Computed values

r²SCAN predicts that Zr solute at the hcp Ru Σ7 (0001) twist grain boundary (substituting on the most open Ru site, one solute atom per 1.33 nm²) (remark: this method missed its lab check) has a segregation energy from a substitutional site in bulk Ru (negative if bound) of -0.62 eV.